{"compound": "amorphous HfO₂ with 6.7 OH/nm²", "system": "reaction Mo(NMe2)4 → Mo(NMe2)3* + NMe2* (Mo(NMe2)4 = tetrakis(dimethylamido)molybdenum), 1.19 nm² periodic slab model", "method": "rev-vdW-DF2//r2SCAN+rVV10", "remark": "not checked against measurements; one patch of a glass that a learned potential made; other bonds change too", "reaction energy (from the separated reactants to the adsorbed products, with the surface annealed) [eV]": 0.14}
{"compound": "bare (100) face of TiN", "system": "tricarbonyl(trimethylenemethane)ruthenium adsorbed on a full inhibitor layer of 1,2-ethanedithiol (bound by ethanedithiol → C2H5S2* + ½ H2; 3.4 per nm²), less one molecule per cell,, 1.78 nm² periodic slab model", "method": "optB88-vdW//r2SCAN+rVV10", "remark": "not checked against measurements; the reference layer relaxed to a lower form", "molecular adsorption energy (negative if bound) [eV]": -1.00}
{"compound": "Si0.5Ge0.5(100), with OH on each dimer's Si and H on its Ge, on alternate sides of the row", "system": "MoOCl4 adsorbed, 1.22 nm² cell, gas at 10 Pa", "method": "transition-state theory on optB88-vdW//r2SCAN+rVV10", "remark": "not checked against measurements; an electron probably moves on adsorption; one random arrangement of the alloy", "log10 of the equilibrium fractional coverage by the intact molecule, ignoring reactions (250 °C)": 0.0}
{"compound": "Si(100)-(2×1), with one OH and one H on each dimer, and every OH on the same side of the row", "system": "reaction O-H* + Ru(tmm)(CO)3 → O-Ru(CO)3(tmm·H)* (Ru(tmm)(CO)3 = tricarbonyl(trimethylenemethane)ruthenium), 1.18 nm² cell, gas at 10 Pa", "method": "transition-state theory on optB88-vdW//r2SCAN+rVV10", "remark": "r2SCAN+rVV10 missed its lab check on sticking probabilities; the product can fall back, so it assumes a further step that takes 1 s", "log10 of the net rate per site in s⁻¹, ignoring competing reactions (150 °C)": -6.5, "log10 of the net rate per site in s⁻¹, ignoring competing reactions (250 °C)": -7.9, "log10 of the net rate per site in s⁻¹, ignoring competing reactions (350 °C)": -8.9, "log10 of the net rate per site in s⁻¹, ignoring competing reactions (450 °C)": -9.5}